At the transition-state theory on rev-vdW-DF2//r2SCAN+rVV10 level, the ligand transfer F* + AlCl(CH3)2 → CH3* + AlFCl(CH3), which hands CH3 to a top Si atom (originally bonded to 3 O and 1 F) on SiO₂(101) (α-cristobalite) with 4.9 F nm⁻² (surface unit cell of 1.63 nm²) (remark: r2SCAN+rVV10 missed its lab check on barriers; a higher saddle may lie on the way) shows a log10 of the reaction rate per free site (s⁻¹) from the gas at 1 Torr and 150 °C of -6.1, a log10 of the reaction rate per free site (s⁻¹) from the gas at 1 Torr and 250 °C of -5.1, a log10 of the reaction rate per free site (s⁻¹) from the gas at 1 Torr and 350 °C of -4.4, a log10 of the surface reaction rate constant in s⁻¹ at 150 °C, from the adsorbed state of 1.5, a log10 of the surface reaction rate constant in s⁻¹ at 250 °C, from the adsorbed state of 3.4 and a log10 of the surface reaction rate constant in s⁻¹ at 350 °C, from the adsorbed state of 4.6.